Computed values

Formula; Symmetry; System; Method; Remark; Result
HfTiN; P3m1; S_N, 1 of 9 replaced; r2SCAN meta-GGA; doubtful; substitution energy 1.33 eV
Hf₅TaC₆; C2/m; -; PET-OMAD-S (machine-learned potential); -; lowest zone-center optical phonon frequency (negative if imaginary) 128.0 1/cm
Na₂PtS₂; Immm; (010) surface plane, d_slab = 13.2 Å; r2SCAN meta-GGA; -; E_vac − E_CBM 4.15 eV
Y₂Rh₂Au; P4/mbm; (101) surface plane, d_slab = 10.1 Å; r2SCAN meta-GGA; -; calculated band gap 0.00 eV
ScRh2Si2; I4/mmm; Ni substituting for Rh, 1 in 10; TM; doubtful: it includes the strain energy of another functional's geometry; substitution energy 0.75 eV
AgCuNiSn; Ama2; (100) surface plane, d_slab = 8.7 Å; SG4; doubtful: it includes the strain energy of another functional's geometry; E_surf 1.18 J m-2
Na₃LiNpO₅; Cm; -; DFT (PBEsol); -; "mean interatomic distance between sodium and its 6 nearest neighbouring atoms 2.401 Å; mean interatomic distance between lithium and its 6 nearest neighbouring atoms 2.328 Å"
Pb4Si4Ge3C5; Imm2; -; r2SCAN meta-GGA; -; V/N 18.7 Å^3/atom
RuNi₃Cu₂; P3m1; (112̄0) surface plane, d_slab = 6.3 Å; HISS; -; magnetization M 0.67 μB per atom
MoReS₃Te; Pmn2₁; 2D slab, layer count 1; vdW-DF-cx; doubtful; E_vac − EF 4.59 eV
Ir₂ZnGa; P4/mmm; (110) surface plane, d_slab = 6.4 Å; MACE-MPA-0 (machine-learned potential); -; E_surf 1.80 J m-2
YPtZnAl₂; I4mm; Hᵢ⁰, 25-atom supercell; r2SCAN meta-GGA; -; mean density of states in a window of roughly ±0.4 eV centred on EF 0.432 states/eV per atom